Simulation summary

With DFT-HSE06, we obtain for indium β-alumina (Al11InO17) a calculated band gap E_g of 4.74 eV.
Calculations on O7Pa2Ra2 (Cmcm, no. 63) with DFT-r2SCAN yield a magnetization M of 0.00 μ_B/atom.
With DFT-r2SCAN, we obtain for the neutral N vacancy in Al2MgN4Si (Pmn2_1, no. 31) (N-rich) a defect formation energy of 6.04 eV.
Calculations on In3KSe4Te2Tl2 (I4/mcm, no. 140) with DFT-HSE06 yield a calculated smallest direct band-gap energy E_g,dir of 1.68 eV and a calculated E_g (with SOC) of 1.40 eV.